{"compound": "rhombohedral Fe2Sb3 (iron antimonide)", "space_group": "R-3c, rhombohedral", "method": "HSE06 hybrid DFT", "calculated energy gap [eV]": 0.00}
{"compound": "monoclinic Ca2Ag2ZrSe4S", "space_group": "Cm, monoclinic", "method": "MS0", "V/N [Å³ per atom]": 23.6}
{"compound": "orthorhombic SiTe", "space_group": "Cmc21, orthorhombic", "method": "DFT-LDA", "remark": "doubtful: the gap is so narrow that the bands may be inverted", "average electron effective mass [m₀]": 0.19}
{"compound": "monoclinic Al3Se2S", "space_group": "C2/c, monoclinic", "method": "SG4", "calculated energy gap [eV]": 0.00}